Calculated properties

Within r2SCAN+rVV10, KNbOBr2Cl2 (space group C2) is found to have a layer thickness between outermost nuclei of 3.75 Å, a layer spacing in the crystal of 6.20 Å and a shortest contact between layers of 3.73 Å.